First-principles data

Task: estimate the GGA-PBEsol result for GeSi2Sn (Pm) (+1.5% biaxial epitaxial strain on (010), i.e. {11-20} referred to the hexagonal parent cell).
Answer: calculated energy of the lowest unoccupied state relative to the highest occupied state 0.000 eV

Q: What does HSE06 give for Mo4S3Se4Te (P3m1)?
A: The calculated energy of the lowest unoccupied state relative to the highest occupied state is 0.146 eV.

Q: What does GGA-PBE give for a neutral arsenic monovacancy (site 1 of 3) in As3Ga5Sb2 (Cm) (supercell size: 30 atoms)?
A: The calculated energy of the lowest unoccupied state relative to the highest occupied state is 0.000 eV.

Task: estimate the GGA-PBEsol result for zinc-blende mercury selenide.
Answer: calculated energy of the lowest unoccupied state relative to the highest occupied state 0.000 eV

Q: What does PW91 give for phosphorus incorporated on the selenium sublattice in a sheet of HfSeTe (+2.4% in-plane biaxial strain, 25% P doping)?
A: The calculated energy of the lowest unoccupied state relative to the highest occupied state is 0.000 eV.

Q: What does GGA-PBE give for indium incorporated on the gallium sublattice in Al2GaN3 (Cmc21) (on 1 of 4 sublattice sites)?
A: The calculated energy of the lowest unoccupied state relative to the highest occupied state is 2.545 eV.

Task: estimate the RPBE+D3 result for silicon incorporated on the antimony sublattice (site 3 of 3) in BiSb3Te6 (Cm) (on 1 of 9 sublattice sites).
Answer: calculated energy of the lowest unoccupied state relative to the highest occupied state 0.000 eV

Task: estimate the LAK result for arsenic incorporated on the tin sublattice in Si3Sn (R3m) (with 25% arsenic).
Answer: calculated energy of the lowest unoccupied state relative to the highest occupied state 0.000 eV

Task: estimate the HSE06 result for neutral sulfur on the tungsten site in a sheet of tungsten disulfide (supercell size: 36 atoms).
Answer: calculated energy of the lowest unoccupied state relative to the highest occupied state 0.868 eV

Task: estimate the r²SCAN result for N substituting for O (site 1 of 4) in CdZn3O4 (P3m1) (25% N).
Answer: calculated energy of the lowest unoccupied state relative to the highest occupied state 0.000 eV

Q: What does revPBE give for CdHgTe2 (P-4m2)?
A: The calculated energy of the lowest unoccupied state relative to the highest occupied state is 0.104 eV.

Q: What does GFN1-xTB (tight binding) give for P substituting for Si in hexagonal diamond Si (P63/mmc) (under -1.5% of biaxial strain in the (0001) plane, 1 in 36)?
A: The calculated energy of the lowest unoccupied state relative to the highest occupied state is 0.000 eV.

Task: estimate the r²SCAN+rVV10 result for neutral boron on the phosphorus site in B2NP (R3m) (supercell size: 28 atoms).
Answer: calculated energy of the lowest unoccupied state relative to the highest occupied state 0.000 eV

Q: What does HSE06 give for a neutral tellurium monovacancy (site 3 of 3) in MoSTe3W (P3m1) (supercell size: 24 atoms)?
A: The calculated energy of the lowest unoccupied state relative to the highest occupied state is 0.000 eV.

Q: What does HSEsol give for Hg substituting for Ga in a sheet of GaSe (under -1% of biaxial strain in its plane, 12.5% Hg)?
A: The calculated energy of the lowest unoccupied state relative to the highest occupied state is 0.000 eV.

Task: estimate the r²SCAN result for germanium incorporated on the arsenic sublattice (site 2 of 7) in As7Ga2In6P (Pm) (on 1 of 14 sublattice sites) (remark: doubtful: the moment doesn't fit the electron count, so bands are partly filled on this k-mesh).
Answer: calculated energy of the lowest unoccupied state relative to the highest occupied state 0.000 eV

Q: What does GGA-PBE give for neutral gallium on the arsenic site (site 3 of 3) in As3Ga2In2Sb (Pm) (supercell size: 32 atoms)?
A: The calculated energy of the lowest unoccupied state relative to the highest occupied state is 0.000 eV.

Task: estimate the r²SCAN result for neutral gallium on the arsenic site in gallium arsenide (R-3m) (supercell size: 28 atoms).
Answer: calculated energy of the lowest unoccupied state relative to the highest occupied state 0.000 eV

Q: What does LDA give for tin incorporated on the arsenic sublattice (site 3 of 4) in AlAs6Ga4In (Cm) (on 1 of 18 sublattice sites)?
A: The calculated energy of the lowest unoccupied state relative to the highest occupied state is 0.000 eV.

Task: estimate the HSE06 result for Si substituting for Bi in a sheet of BiTeI (under +0.75% of biaxial strain in its plane, 14.3% Si).
Answer: calculated energy of the lowest unoccupied state relative to the highest occupied state 0.919 eV, net μ_spin per cell 1 μ_B and maximum spin magnetic moment on a single atom 0.208 μ_B

Q: What does vdW-DF-cx give for magnesium incorporated on the antimony sublattice (site 1 of 2) in Sb2Sn2Te5 (R3m) (with 12.5% magnesium)?
A: The calculated energy of the lowest unoccupied state relative to the highest occupied state is 0.000 eV.

Q: What does PBE+D3(BJ) give for arsenic incorporated on the selenium sublattice (site 2 of 3) in Ga4Se3Te (P3m1) (with 8.33% arsenic) (remark: doubtful: the moment doesn't fit the electron count, so bands are partly filled on this k-mesh)?
A: The calculated energy of the lowest unoccupied state relative to the highest occupied state is 0.000 eV.

Q: What does LAK give for Re substituting for W in WMo2Si6 (C222) (1 in 4)?
A: The calculated energy of the lowest unoccupied state relative to the highest occupied state is 0.000 eV.

Task: estimate the r²SCAN result for a neutral sulfur monovacancy (site 4 of 5) in Hf2S7SeSn2 (Cm) (supercell size: 24 atoms).
Answer: calculated energy of the lowest unoccupied state relative to the highest occupied state 0.000 eV